| Compound | System | Theory | Remark | Mo-Cl separation at the saddle point for the dissociating bond [Å] | Transition-state imaginary-mode wavenumber with immobile slab atoms, sign dropped [cm⁻¹] | q_Bader(ads) at the TS [e] | ZPVE correction to the forward barrier height [eV] |
|---|---|---|---|---|---|---|---|
| MoOCl4* → MoOCl3* + Cl* over Si-terminated tetragonal MoSi2(112) in the presence of 6.5 CH3 per nm² | 1.24 nm² cell | rev-vdW-DF2 | the layer has a lower arrangement that the search missed; the barrier may be too high, as the path starts above the reactants' lowest state; the surface itself rearranges; the layer rearranges into a higher form than its reference, and a lower one may exist; may include a further rebuilding of the surface | 2.95 | 71 | -2.52 | -0.01 |
| Cl transfer to the surface (MoO2Cl2* → MoO2Cl* + Cl*) on the Si-terminated Mo3Si(110) slab with a preadsorbed H layer of 14.8 atoms nm⁻² | 1.35 nm² cell | rev-vdW-DF2 | the layer rearranges into a higher form than its reference, and a lower one may exist | 3.03 | 53 | -2.39 | -0.02 |